DFT results

compound, symmetry, case, functional, average DOS within approximately ±0.2 eV of the Fermi level [states/eV per atom]
(11-20) rhombohedral V2CS surface, R-3m, 9.1 Å film, SG4, 0.846
tetragonal Pt2NbMg, P4/mmm, -, MS-PBEl, 0.383
trigonal Ga2ZnAu2La, P-3m1, -, DFT-r2SCAN, 0.433
Y3PdZn3Si2, P-62m, "(10-10) surface, 17.6 Å film", DFT (LDA), 0.482